Simulation summary

r2SCAN+U gives CaLa4Mo2O12 (P-1, triclinic) a magnetic moment per atom of 0.00 μB per atom.